Mg2Al2Te2Se3 (space group P-3m1, No. 164); PBEsol, with HSE06's band energies; hole mobility weighted by the density-of-states effective mass to the power 3/2: 18 cm2/V·s; in-plane hole mobility (basal plane): 29 cm2/V·s
chalcopyrite BeSnP2; PBEsol, with HSE06's band energies; hole mobility weighted by the density-of-states effective mass to the power 3/2: 130 cm2/V·s; ab-plane hole mobility μh for tetragonal, trigonal or hexagonal symmetry: 440 cm2/V·s
Cd3In2S6 (space group R3); PBEsol, with HSE06's band energies; hole mobility weighted by the density-of-states effective mass to the power 3/2: 39 cm2/V·s; ab-plane hole mobility μh for tetragonal, trigonal or hexagonal symmetry: 6 cm2/V·s
Cd2SnSe4 (space group I-4, No. 82); PBEsol, with HSE06's band energies; hole mobility weighted by the density-of-states effective mass to the power 3/2: 28 cm2/V·s; ab-plane hole mobility μh for tetragonal, trigonal or hexagonal symmetry: 76 cm2/V·s
AgCd2InS4 (space group I-42m, No. 121); PBEsol, with HSE06's band energies; hole mobility weighted by the density-of-states effective mass to the power 3/2: 38 cm2/V·s; ab-plane hole mobility μh for tetragonal, trigonal or hexagonal symmetry: 33 cm2/V·s